r2SCAN run on an O vacancy with added H near the interface of amorphous HfO2 on amorphous SiO2, 5.5 Å into the amorphous HfO2 from interface 1 (remark: one site in one model; not checked against measurements) finished: dissociation energy for release of a free H atom, defect charge q = +1 in both initial and final states = 3.74 eV, detachment energy of hydrogen as a free atom when the Fermi level lies at the conduction band edge of amorphous HfO2 = 2.91 eV
r2SCAN run on defect complex of an oxygen vacancy and an added hydrogen atom near the a-Al2O3/a-SiO2 heterointerface, 0.5 Å into the amorphous SiO2 from interface 1 (remark: one site in one model; the defect moves or rebonds away from this site; includes a wider rearrangement of the stack; not checked against measurements) finished: dissociation energy for release of a free H atom, defect charge q = 0 in both initial and final states = 1.47 eV, dissociation energy for release of a free H atom, defect charge q = -1 in both initial and final states = 4.07 eV
HSE06 run on defect complex of an aluminum vacancy and an added hydrogen atom near the a-Al2O3/a-InGaZnO4 heterointerface, 1.8 Å into the amorphous Al2O3 from interface 1 (remark: one site in one model; includes a wider rearrangement of the stack; the passivant doesn't stay bonded at the defect; its depth differs with its charge; not checked against measurements) finished: dissociation energy for release of a free H atom, EF at midgap of a-InGaZnO4 = 5.15 eV
r2SCAN run on defect complex of an oxygen vacancy and an added hydrogen atom near the a-ZrO2/a-SiO2 heterointerface, 0.3 Å into the amorphous ZrO2 from interface 1 (remark: one site in one model; not checked against measurements) finished: dissociation energy for release of a free H atom, defect charge q = +1 in both initial and final states = 4.08 eV, dissociation energy for release of a free H atom, defect charge q = 0 in both initial and final states = 2.12 eV